Computed values

Within DFT (r2SCAN), tetragonal SrCa2SnO (P4/mmm, tetragonal) is found to have a Fermi-level DOS projected onto Sr 4d orbitals (per eV per Sr atom) of 0.004, a Fermi-level DOS projected onto Ca 3d orbitals (per eV per Ca atom) of 0.004, a Fermi-level DOS projected onto Sn 5s orbitals (per eV per Sn atom) of 0.00, a Fermi-level DOS projected onto Sn 5p orbitals (per eV per Sn atom) of 0.011 and a Fermi-level DOS projected onto O 2p orbitals (per eV per O atom) of 0.00.
Within DFT (r2SCAN), tetragonal Fe2Rh4ZnGa (P4/mmm, tetragonal) is found to have a Fermi-level DOS projected onto Fe 3d orbitals (per eV per Fe atom) of 0.063, a Fermi-level DOS projected onto Rh 4d orbitals (per eV per Rh atom) of 0.094, a Fermi-level DOS projected onto Zn 3d orbitals (per eV per Zn atom) of 0.006, a Fermi-level DOS projected onto Ga 4s orbitals (per eV per Ga atom) of 0.018 and a Fermi-level DOS projected onto Ga 4p orbitals (per eV per Ga atom) of 0.093.
hexagonal Y3Mg3AuZn2 (P-62m, hexagonal) was studied in DFT (r2SCAN), where its Fermi-level DOS projected onto Y 4d orbitals (per eV per Y atom) equals 1.60, its Fermi-level DOS projected onto Au 5d orbitals (per eV per Au atom) equals 0.049 and its Fermi-level DOS projected onto Zn 3d orbitals (per eV per Zn atom) equals 0.014.
Within DFT (r2SCAN), hexagonal Sc6ZnSb2 (P-62m, hexagonal) is found to have a Fermi-level DOS projected onto Sc 3d orbitals (per eV per Sc atom) of 0.68, a Fermi-level DOS projected onto Zn 3d orbitals (per eV per Zn atom) of 0.019, a Fermi-level DOS projected onto Sb 5s orbitals (per eV per Sb atom) of 0.003 and a Fermi-level DOS projected onto Sb 5p orbitals (per eV per Sb atom) of 0.068.
Mg3Au2Zn (P4/mmm) was studied in DFT (r2SCAN), where its Fermi-level DOS projected onto Au 5d orbitals (per eV per Au atom) equals 0.044 and its Fermi-level DOS projected onto Zn 3d orbitals (per eV per Zn atom) equals 0.004.
Within DFT (r2SCAN), FeRh5Al6 (Immm) is found to have a Fermi-level DOS projected onto Fe 3d orbitals (per eV per Fe atom) of 0.45, a Fermi-level DOS projected onto Rh 4d orbitals (per eV per Rh atom) of 0.20 and a Fermi-level DOS projected onto Al 3p orbitals (per eV per Al atom) of 0.077.
Within DFT (r2SCAN), rhombohedral Ba2Pd7 (R-3m, rhombohedral) is found to have a Fermi-level DOS projected onto Ba 5d orbitals (per eV per Ba atom) of 0.16 and a Fermi-level DOS projected onto Pd 4d orbitals (per eV per Pd atom) of 0.80.
cubic MgFe22B6 (Fm-3m, cubic) was studied in DFT (r2SCAN), where its Fermi-level DOS projected onto Fe 3d orbitals (per eV per Fe atom) equals 0.66 and its Fermi-level DOS projected onto B 2p orbitals (per eV per B atom) equals 0.22.
Within DFT (r2SCAN), CuGa6 (Cmcm) is found to have a Fermi-level DOS projected onto Cu 3d orbitals (per eV per Cu atom) of 0.082, a Fermi-level DOS projected onto Ga 4s orbitals (per eV per Ga atom) of 0.084 and a Fermi-level DOS projected onto Ga 4p orbitals (per eV per Ga atom) of 0.29.
tetragonal Sc2Ni2In (P4/mbm, tetragonal) was studied in DFT (r2SCAN), where its Fermi-level DOS projected onto Sc 3d orbitals (per eV per Sc atom) equals 0.53, its Fermi-level DOS projected onto Ni 3d orbitals (per eV per Ni atom) equals 0.30, its Fermi-level DOS projected onto In 5s orbitals (per eV per In atom) equals 0.026 and its Fermi-level DOS projected onto In 5p orbitals (per eV per In atom) equals 0.50.
orthorhombic MgIr2Ge (Cmcm, orthorhombic) was studied in DFT (r2SCAN), where its Fermi-level DOS projected onto Ir 5d orbitals (per eV per Ir atom) equals 1.07, its Fermi-level DOS projected onto Ge 4s orbitals (per eV per Ge atom) equals 0.077 and its Fermi-level DOS projected onto Ge 4p orbitals (per eV per Ge atom) equals 0.22.
Yb3Ga8 (Immm) was studied in DFT (r2SCAN), where its Fermi-level DOS projected onto Yb 5d orbitals (per eV per Yb atom) equals 0.43, its Fermi-level DOS projected onto Yb 4f orbitals (per eV per Yb atom) equals 0.99, its Fermi-level DOS projected onto Ga 4s orbitals (per eV per Ga atom) equals 0.025 and its Fermi-level DOS projected onto Ga 4p orbitals (per eV per Ga atom) equals 0.23.
Within DFT (r2SCAN), orthorhombic V4WCr3 (Pmmm, orthorhombic) is found to have a Fermi-level DOS projected onto V 3d orbitals (per eV per V atom) of 0.81, a Fermi-level DOS projected onto W 5d orbitals (per eV per W atom) of 0.57 and a Fermi-level DOS projected onto Cr 3d orbitals (per eV per Cr atom) of 0.78.
Within DFT (r2SCAN), tetragonal VFeIr6 (P4/mmm, tetragonal) is found to have a Fermi-level DOS projected onto V 3d orbitals (per eV per V atom) of 0.84, a Fermi-level DOS projected onto Fe 3d orbitals (per eV per Fe atom) of 0.67 and a Fermi-level DOS projected onto Ir 5d orbitals (per eV per Ir atom) of 0.77.
hexagonal SrRh3Ge2 (P6/mmm, hexagonal) was studied in DFT (r2SCAN), where its Fermi-level DOS projected onto Sr 4d orbitals (per eV per Sr atom) equals 0.12, its Fermi-level DOS projected onto Rh 4d orbitals (per eV per Rh atom) equals 0.37, its Fermi-level DOS projected onto Ge 4s orbitals (per eV per Ge atom) equals 0.026 and its Fermi-level DOS projected onto Ge 4p orbitals (per eV per Ge atom) equals 0.24.
orthorhombic Y6Ru5Rh (Immm, orthorhombic) was studied in DFT (r2SCAN), where its Fermi-level DOS projected onto Y 4d orbitals (per eV per Y atom) equals 0.35, its Fermi-level DOS projected onto Ru 4d orbitals (per eV per Ru atom) equals 0.48 and its Fermi-level DOS projected onto Rh 4d orbitals (per eV per Rh atom) equals 0.29.
Within DFT (r2SCAN), Ti5Zn2 (C2/m) is found to have a Fermi-level DOS projected onto Ti 3d orbitals (per eV per Ti atom) of 0.94 and a Fermi-level DOS projected onto Zn 3d orbitals (per eV per Zn atom) of 0.016.
Within DFT (r2SCAN), tetragonal Sc4Fe3Ga16 (P4/mmm, tetragonal) is found to have a Fermi-level DOS projected onto Sc 3d orbitals (per eV per Sc atom) of 0.40, a Fermi-level DOS projected onto Fe 3d orbitals (per eV per Fe atom) of 0.87, a Fermi-level DOS projected onto Ga 4s orbitals (per eV per Ga atom) of 0.030 and a Fermi-level DOS projected onto Ga 4p orbitals (per eV per Ga atom) of 0.16.
cubic ScTiPdPt (F-43m, cubic) was studied in DFT (r2SCAN), where its Fermi-level DOS projected onto Sc 3d orbitals (per eV per Sc atom) equals 0.67, its Fermi-level DOS projected onto Ti 3d orbitals (per eV per Ti atom) equals 2.02, its Fermi-level DOS projected onto Pd 4d orbitals (per eV per Pd atom) equals 0.32 and its Fermi-level DOS projected onto Pt 5d orbitals (per eV per Pt atom) equals 0.32.
Within r2SCAN+rVV10, Y8As3Te4Se (R-3m) is found to have a Fermi-level DOS projected onto Y 4d orbitals (per eV per Y atom) of 0.55, a Fermi-level DOS projected onto As 4s orbitals (per eV per As atom) of 0.005, a Fermi-level DOS projected onto As 4p orbitals (per eV per As atom) of 0.053, a Fermi-level DOS projected onto Te 5s orbitals (per eV per Te atom) of 0.004, a Fermi-level DOS projected onto Te 5p orbitals (per eV per Te atom) of 0.073 and a Fermi-level DOS projected onto Se 4p orbitals (per eV per Se atom) of 0.045.
Within DFT (r2SCAN), tetragonal MgRh3 (I4/mmm, tetragonal) is found to have a Fermi-level DOS projected onto Rh 4d orbitals (per eV per Rh atom) of 0.81.
Within DFT (r2SCAN), cubic Pd16Se7 (I-43m, cubic) is found to have a Fermi-level DOS projected onto Pd 4d orbitals (per eV per Pd atom) of 0.59 and a Fermi-level DOS projected onto Se 4p orbitals (per eV per Se atom) of 0.69.
tetragonal Ba2Pt4SnGe3 (P-4m2, tetragonal) was studied in DFT (r2SCAN), where its Fermi-level DOS projected onto Ba 5d orbitals (per eV per Ba atom) equals 0.45, its Fermi-level DOS projected onto Pt 5d orbitals (per eV per Pt atom) equals 0.31, its Fermi-level DOS projected onto Sn 5s orbitals (per eV per Sn atom) equals 0.044, its Fermi-level DOS projected onto Sn 5p orbitals (per eV per Sn atom) equals 0.45, its Fermi-level DOS projected onto Ge 4s orbitals (per eV per Ge atom) equals 0.051 and its Fermi-level DOS projected onto Ge 4p orbitals (per eV per Ge atom) equals 0.51.
Fe3Co5 (I4mm) was studied in DFT (r2SCAN), where its Fermi-level DOS projected onto Fe 3d orbitals (per eV per Fe atom) equals 0.47 and its Fermi-level DOS projected onto Co 3d orbitals (per eV per Co atom) equals 0.71.
tetragonal YCo2Ga2 (P4/nmm, tetragonal) was studied in DFT (r2SCAN), where its Fermi-level DOS projected onto Y 4d orbitals (per eV per Y atom) equals 0.57, its Fermi-level DOS projected onto Co 3d orbitals (per eV per Co atom) equals 0.97, its Fermi-level DOS projected onto Ga 4s orbitals (per eV per Ga atom) equals 0.043 and its Fermi-level DOS projected onto Ga 4p orbitals (per eV per Ga atom) equals 0.33.
monoclinic Pd5Pt (C2/m, monoclinic) was studied in DFT (r2SCAN), where its Fermi-level DOS projected onto Pd 4d orbitals (per eV per Pd atom) equals 1.30 and its Fermi-level DOS projected onto Pt 5d orbitals (per eV per Pt atom) equals 1.34.
monoclinic Mo11Cr5 (Pm, monoclinic) was studied in DFT (r2SCAN), where its Fermi-level DOS projected onto Mo 4d orbitals (per eV per Mo atom) equals 0.27 and its Fermi-level DOS projected onto Cr 3d orbitals (per eV per Cr atom) equals 0.33.
Within r2SCAN+rVV10, triclinic AsTe (P-1, triclinic) is found to have a Fermi-level DOS projected onto As 4s orbitals (per eV per As atom) of 0.001, a Fermi-level DOS projected onto As 4p orbitals (per eV per As atom) of 0.008, a Fermi-level DOS projected onto Te 5s orbitals (per eV per Te atom) of 0.00 and a Fermi-level DOS projected onto Te 5p orbitals (per eV per Te atom) of 0.014.
Within r2SCAN+rVV10, orthorhombic SrSnSb (Cmcm, orthorhombic) is found to have a Fermi-level DOS projected onto Sr 4d orbitals (per eV per Sr atom) of 0.69, a Fermi-level DOS projected onto Sn 5s orbitals (per eV per Sn atom) of 0.098, a Fermi-level DOS projected onto Sn 5p orbitals (per eV per Sn atom) of 0.59, a Fermi-level DOS projected onto Sb 5s orbitals (per eV per Sb atom) of 0.040 and a Fermi-level DOS projected onto Sb 5p orbitals (per eV per Sb atom) of 0.24.
Within DFT (r2SCAN), hexagonal Sc3PdPtIn3 (P-6, hexagonal) is found to have a Fermi-level DOS projected onto Sc 3d orbitals (per eV per Sc atom) of 0.76, a Fermi-level DOS projected onto Pd 4d orbitals (per eV per Pd atom) of 0.095, a Fermi-level DOS projected onto Pt 5d orbitals (per eV per Pt atom) of 0.13, a Fermi-level DOS projected onto In 5s orbitals (per eV per In atom) of 0.038 and a Fermi-level DOS projected onto In 5p orbitals (per eV per In atom) of 0.40.
Within DFT (r2SCAN), tetragonal CaLaMg (P4/nmm, tetragonal) is found to have a Fermi-level DOS projected onto Ca 3d orbitals (per eV per Ca atom) of 0.61, a Fermi-level DOS projected onto La 5d orbitals (per eV per La atom) of 1.05 and a Fermi-level DOS projected onto La 4f orbitals (per eV per La atom) of 0.12.
orthorhombic KNaAsSe3 (Cmcm, orthorhombic) was studied in r2SCAN+rVV10, where its Fermi-level DOS projected onto As 4s orbitals (per eV per As atom) equals 0.060, its Fermi-level DOS projected onto As 4p orbitals (per eV per As atom) equals 0.079 and its Fermi-level DOS projected onto Se 4p orbitals (per eV per Se atom) equals 0.089.